Calculated properties

Formula, Space group, Case, Theory, Remark, Result
4H-SiC, -, "Cr substitutional on Si (CrSi), Si_k site, net magnetic moment 3 μB when the charge is -1 and 4 μB when it is -2", DD-r2SCAN, such values missed their lab check, "relaxation energy (charge -1, from the geometry of charge -2) 0.35 eV; Huang Rhys factor (charge -1, from the geometry of charge -2) 4.4; effective phonon energy (charge -1, along the -1/-2 configuration coordinate) 70 meV; relaxation energy (charge -2, from the geometry of charge -1) 0.34 eV; Huang Rhys factor (charge -2, from the geometry of charge -1) 4.4; effective phonon energy (charge -2, along the -1/-2 configuration coordinate) 68 meV"
GaN, -, "Ga on the N site (GaN), spin-polarized, total moment 1 μB at charge state +3 and 2 μB at charge state +2, not the lowest-energy structure but a metastable one at charge state +2", DD-r2SCAN, one charge is never the lowest (negative U); such values missed their lab check, "relaxation energy (charge +3, from the geometry of charge +2) 0.85 eV; relaxation energy (charge +2, from the geometry of charge +3) 1.49 eV"
m-HfO2, -, "Au substitutional on Hf (AuHf), total magnetization (μB): 1 for q = -4, 0 for q = -5", HSE06, it has rearranged away from the named sites; one charge is never the lowest (negative U); an unsure charge correction; such values missed their lab check, "relaxation energy (charge -4, from the geometry of charge -5) 1.18 eV; Huang Rhys factor (charge -4, from the geometry of charge -5) 54; effective phonon energy (charge -4, along the -4/-5 configuration coordinate) 18 meV; relaxation energy (charge -5, from the geometry of charge -4) 1.44 eV; Huang Rhys factor (charge -5, from the geometry of charge -4) 58; effective phonon energy (charge -5, along the -4/-5 configuration coordinate) 21 meV"
Si, -, "Nb substitutional (NbSi), total magnetization (μB): 1 for q = 0, 2 for q = -1", DD-r2SCAN, such values missed their lab check, "relaxation energy (charge 0, from the geometry of charge -1) 0.03 eV; Huang Rhys factor (charge 0, from the geometry of charge -1) 1.2; effective phonon energy (charge 0, along the 0/-1 configuration coordinate) 26 meV; relaxation energy (charge -1, from the geometry of charge 0) 0.03 eV; Huang Rhys factor (charge -1, from the geometry of charge 0) 1.2; effective phonon energy (charge -1, along the 0/-1 configuration coordinate) 27 meV"
alpha-quartz SiO2, P3221, "S on O's site next to a vacancy of O, net spin 1 μB at charge -1 and 0 μB at charge -2, in a metastable form at charge -2", HISS, the same atoms are lower as another defect; such values missed their lab check, "relaxation energy (charge -1, from the geometry of charge -2) 2.31 eV; Huang Rhys factor (charge -1, from the geometry of charge -2) 63; effective phonon energy (charge -1, along the -1/-2 configuration coordinate) 33 meV; relaxation energy (charge -2, from the geometry of charge -1) 1.56 eV; Huang Rhys factor (charge -2, from the geometry of charge -1) 33; effective phonon energy (charge -2, along the -1/-2 configuration coordinate) 41 meV"
β-Si3N4, -, "complex formed by a vacancy on the N sublattice and Si on the N site (VN–SiN), on N bonded to 3 Si at 1.73 Å on average and N bonded to 3 Si at 1.74 Å on average, magnetization 0 μB per cell at charge +2 and 1 μB per cell at charge +1, not the lowest-energy form at charge +2", r2SCAN, such values missed their lab check, "relaxation energy (charge +2, from the geometry of charge +1) 0.93 eV; Huang Rhys factor (charge +2, from the geometry of charge +1) 22; effective phonon energy (charge +2, along the +2/+1 configuration coordinate) 36 meV; relaxation energy (charge +1, from the geometry of charge +2) 1.07 eV; Huang Rhys factor (charge +1, from the geometry of charge +2) 22; effective phonon energy (charge +1, along the +2/+1 configuration coordinate) 42 meV"
monoclinic InGaZnO4, "P2/m, #10", "S substitutional on O (SO), cation-ordered structure, O site coordinated by 1 Ga + 3 In, average distance 2.15 Å, total magnetic moment 1 μB for q = +1 and 0 μB for q = 0, metastable configuration for q = +1", DD-r2SCAN, one charge is never the lowest (negative U); such values missed their lab check, "relaxation energy (charge +1, from the geometry of charge 0) 0.77 eV; Huang Rhys factor (charge +1, from the geometry of charge 0) 25; effective phonon energy (charge +1, along the +1/0 configuration coordinate) 24 meV; relaxation energy (charge 0, from the geometry of charge +1) 1.12 eV; Huang Rhys factor (charge 0, from the geometry of charge +1) 34; effective phonon energy (charge 0, along the +1/0 configuration coordinate) 29 meV"
HfZrO4, Pc, "vacancy of O, on the O site with 2 Hf + 1 Zr neighbours at a mean 2.11 Å, net spin 0 μB at charge +2 and 1 μB at charge +1", HSE06, such values missed their lab check, "relaxation energy (charge +2, from the geometry of charge +1) 1.18 eV; Huang Rhys factor (charge +2, from the geometry of charge +1) 39; effective phonon energy (charge +2, along the +2/+1 configuration coordinate) 25 meV; relaxation energy (charge +1, from the geometry of charge +2) 1.16 eV; Huang Rhys factor (charge +1, from the geometry of charge +2) 37; effective phonon energy (charge +1, along the +2/+1 configuration coordinate) 26 meV"